Computed values

| compound | symmetry | theory | relative energy vs. the R3m polymorph [meV/atom] |
|---|---|---|---|
| GeC | P42/mnm | GFN1-xTB (tight binding) | 81.04 |
| orthorhombic MgZnS2 | Pmc21 | r2SCAN | -7.63 |